{"formula": "amorphous-phase HfF4", "case": "reaction HfCl* + F* + SiCl4(g) → HfCl2* + SiFCl3(g) at a top Hf atom (originally bonded to 6 F), in-plane supercell area: 1.39 nm2", "xc": "ωB97M-V//r2SCAN+rVV10", "remark": "not checked against measurements; one site of one small amorphous model", "reaction energy of the ligand's uptake [eV]": -0.30}
{"formula": "bare bixbyite Y2O3(111)", "case": "reaction Y* + CH3OH(g) → Y(OCH3)* + H* (on O) at a top Y atom (originally bonded to 5 O), 1.94 nm² cell", "xc": "ωB97M-V//r2SCAN+rVV10", "remark": "not checked against measurements; a state may be metastable", "reaction energy of the ligand's uptake [eV]": -0.55}
{"formula": "(110)-oriented α-PdCl2", "case": "reaction Pd* + Cl* + Hacac(g) → Pd(acac)* + HCl(g) at a top Pd atom (originally bonded to 4 Cl), in-plane supercell area: 1.55 nm2", "xc": "rev-vdW-DF2//r2SCAN+rVV10", "remark": "not checked against measurements; a state may be metastable", "reaction energy of the ligand's uptake [eV]": 1.01}
{"formula": "HfO2(-111) (monoclinic, fluorinated surface, 18.3 F/nm²)", "case": "reaction Hf* + F* + CH3COOH(g) → Hf(CH3COO)* + HF(g) at a top Hf atom (originally bonded to already come out onto the surface, 6.3 Å from its site, and has 6 F), reconstructed surface, 1.31 nm² cell", "xc": "rev-vdW-DF2//r2SCAN+rVV10", "remark": "not checked against measurements; a state may be metastable; the surface has many rebuilt forms, and lower ones may exist; the surface is metastable, as it has a lower form", "reaction energy of the ligand's uptake [eV]": -0.07}